| Crystal | Symmetry | Case | Method | Remark | Electronic DOS in a window of about ±0.4 eV centered on the Fermi energy [states/eV per atom] |
|---|---|---|---|---|---|
| C4MnMo5N4Ru2 | Cm, no. 8 | intermediate defect pair | r2SCAN+SOC | - | 0.488 |
| AlCo3Sc2 | R-3m, no. 166 | neutral B_i defect, 24-atom supercell | hybrid DFT (HSE06) | doubtful: a missing or small moment may come from starting with too little spin, or none | 0.511 |
| Ti3ZnN | Pm-3m | neutral Ti-on-Zn antisite, 35-atom cell | DFT-PBEsol | - | 0.717 |
| YPt2Ge | P63/mmc | Pd substituting for Pt, 1 in 16 | HSEsol | - | 0.280 |
| In7MgSr2 | P-4m2, no. 115 | Sn_In defect (site 2 of 5), substituted fraction x = 1/28 | optB88-vdW | - | 0.316 |
| Al4Ba2Ga3Ge | P-4m2, no. 115 | - | r2SCAN+SOC | - | 0.239 |
| CuNbPd6 | P4/mmm, no. 123 | neutral Pd_Cu defect, 32-atom supercell | N12 | - | 0.793 |
| HfTe3 | P-1, no. 2 | - | SG4 | - | 0.359 |
| In2Mg6Zn | P-62m, no. 189 | neutral Va_Mg defect (12-fold site), 27-atom supercell | DFT (r2SCAN) | - | 0.382 |
| PtSiY2 | Amm2, no. 38 | neutral Va_Pt defect, 24-atom supercell | r2SCAN+SOC | - | 0.546 |
| RhNi2Al3 | P4/mmm | Ag substituting for Ni, 1 in 8 | hybrid DFT (HSE06) | - | 0.249 |
| Sc4Ag2ZnGa | R-3m | - | DFT-PBEsol | - | 0.951 |
| Cu4NbPt | F-43m, no. 216 | Zn_Cu defect, substituted fraction x = 1/16 | HISS | - | 0.325 |
| Au3Cu12Zn11Ag | Fmm2 | - | hybrid DFT (HSE06) | doubtful | 0.244 |
| CoMo5Nb6 | C2/m, no. 12 | - | DFT (r2SCAN) | - | 0.636 |
| Al9NbTi2 | I4/mmm, no. 139 | neutral Nb_Ti defect, 48-atom supercell | r2SCAN+SOC | - | 0.314 |